First-principles data

formula  case  method  remark  result
amorphous In-Zn oxide (In:Zn = 1:5)  Zn atom (bonded to 4 O; 3.35 Å from the defect) at an O vacancy holding two H (charge +2; as one H on metal and a hydroxyl; the missing O was bonded to 2 In and 2 Zn; nearest metals Zn at 1.8 Å, In at 2.4 Å, In at 2.4 Å, Zn at 2.8 Å and Zn at 3.6 Å)  HSE06 on r2SCAN geometries  such values missed their lab check; a learned potential made the glass  nuclear quadrupole coupling constant C_Q of ⁶⁷Zn -22.7 MHz
amorphous oxide with a metal composition of In:Ga:Zn = 1:1:2  Zn atom (bonded to 4 O; 3.76 Å from the defect) at interstitial H (charge -1; as H on metal; nearest metals Zn at 1.6 Å, In at 1.9 Å, Ga at 2.5 Å, Ga at 3.0 Å and Ga at 3.4 Å)  r2SCAN meta-GGA  such values missed their lab check; a learned potential made the glass; usually not the lowest form at this charge; includes a lasting rearrangement of the glass  nuclear quadrupole coupling constant C_Q of ⁶⁷Zn -26.9 MHz; quadrupole asymmetry parameter η 0.73
amorphous oxide with a metal composition of In:Ga:Zn = 1:3:6  Zn atom (neighbours O at 1.98, 2.02 and 2.04 Å; H at 1.67 Å; nearest metal Zn at 2.86 Å; 1.67 Å from the defect) at an O vacancy holding one H (charge -1; as H on metal; the missing O was bonded to 1 Ga and 3 Zn; nearest metals Zn at 1.5 Å, Ga at 1.7 Å, Zn at 2.0 Å, Zn at 2.3 Å and Ga at 3.4 Å)  LAK on r2SCAN geometries  such values missed their lab check; a learned potential made the glass; metals trap two of the electrons, and in HSE06 such forms are almost never as stable as charge +1  nuclear quadrupole coupling constant C_Q of ⁶⁷Zn 26.0 MHz; quadrupole asymmetry parameter η 0.36
amorphous oxide with a metal composition of In:Ga:Zn = 1:1:4  Zn atom (bonded to 5 O; to 4 O without the defect; 2.43 Å from the defect) at interstitial H (charge +1; as a hydroxyl; nearest metals Zn at 2.4 Å, Zn at 2.4 Å, Zn at 2.5 Å, Zn at 2.7 Å and In at 2.7 Å)  HSE06 on r2SCAN geometries  such values missed their lab check; a learned potential made the glass  nuclear quadrupole coupling constant C_Q of ⁶⁷Zn 16.0 MHz
amorphous oxide with a metal composition of In:Ga:Zn = 2:1:2  Zn atom (bonded to 4 O; 3.29 Å from the defect) at an O vacancy holding one H (charge -1; as H on metal; the missing O was bonded to 1 Ga and 3 Zn; nearest metals Zn at 1.7 Å, Ga at 2.1 Å, Zn at 2.5 Å, Zn at 2.8 Å and In at 2.8 Å)  HSE06 on r2SCAN geometries  such values missed their lab check; a learned potential made the glass; it may ionize in a larger cell; metals trap two of the electrons, and in HSE06 such forms are almost never as stable as charge +1  nuclear quadrupole coupling constant C_Q of ⁶⁷Zn -23.4 MHz
amorphous Ga-Zn oxide (Ga:Zn = 2:1)  Zn atom (bonded to 4 O; 3.95 Å from the defect) at interstitial H (charge -1; as H on metal; nearest metals Ga at 1.6 Å, Zn at 1.8 Å, Ga at 2.9 Å, Ga at 3.2 Å and Zn at 3.2 Å)  HSE06 on r2SCAN geometries  such values missed their lab check; a learned potential made the glass; usually not the lowest form at this charge  nuclear quadrupole coupling constant C_Q of ⁶⁷Zn -26.3 MHz
amorphous GaZnO_x (Ga/Zn = 1/5)  Zn atom (bonded to 4 O; 3.61 Å from the defect) at an O vacancy holding two H (charge +2; as one H on metal and a hydroxyl; the missing O was bonded to 1 Ga and 3 Zn; nearest metals Ga at 1.7 Å, Zn at 2.1 Å, Zn at 2.1 Å, Zn at 2.3 Å and Zn at 3.4 Å)  r2SCAN meta-GGA  such values missed their lab check; a learned potential made the glass  nuclear quadrupole coupling constant C_Q of ⁶⁷Zn 24.4 MHz; quadrupole asymmetry parameter η 0.31
amorphous oxide with a metal composition of In:Ga:Zn = 2:3:1  Zn atom (neighbours O at 2.02, 2.06, 2.08 and 2.18 Å; H at 1.69 Å; nearest metal In at 3.21 Å; 1.69 Å from the defect) at an O vacancy holding one H (charge -1; as H on metal; the missing O was bonded to 1 In, 1 Ga and 1 Zn; nearest metals In at 1.8 Å, Zn at 2.1 Å, Ga at 2.3 Å, In at 3.2 Å and In at 3.3 Å)  r2SCAN meta-GGA  such values missed their lab check; a learned potential made the glass; it may ionize in a larger cell; metals trap two of the electrons, and in HSE06 such forms are almost never as stable as charge +1; includes a lasting rearrangement of the glass; the sign means little, as η is near 1  nuclear quadrupole coupling constant C_Q of ⁶⁷Zn 17.4 MHz; quadrupole asymmetry parameter η 0.97
amorphous InZnO_x (In/Zn = 1/1)  Zn atom (bonded to 4 O at 1.97 to 2.08 Å), melt-quench model no. 6, without defects  LAK on r2SCAN geometries  such values missed their lab check; a learned potential made the glass  nuclear quadrupole coupling constant C_Q of ⁶⁷Zn 31.9 MHz
amorphous InZnO_x (In/Zn = 1/2)  Zn atom (bonded to 4 O at 1.99 to 2.10 Å), melt-quench model no. 6, without defects  r2SCAN with semicore states  such values missed their lab check; a learned potential made the glass  nuclear quadrupole coupling constant C_Q of ⁶⁷Zn 16.2 MHz
amorphous GaZnO_x (Ga/Zn = 1/2)  Zn atom (bonded to 5 O; 3.04 Å from the defect) at interstitial H (charge -1; as a hydroxyl; nearest metals Zn at 2.5 Å, Ga at 2.5 Å, Zn at 2.6 Å, Zn at 2.7 Å and Zn at 3.0 Å)  LAK on r2SCAN geometries  such values missed their lab check; a learned potential made the glass; metals trap two of the electrons, and in HSE06 such forms are almost never as stable as charge +1; includes a lasting rearrangement of the glass  nuclear quadrupole coupling constant C_Q of ⁶⁷Zn 21.7 MHz
amorphous GaZnO_x (Ga/Zn = 1/1)  Zn atom (bonded to 4 O at 1.90 to 2.11 Å), melt-quench model no. 6, without defects  r2SCAN with semicore states  such values missed their lab check; a learned potential made the glass  nuclear quadrupole coupling constant C_Q of ⁶⁷Zn -27.5 MHz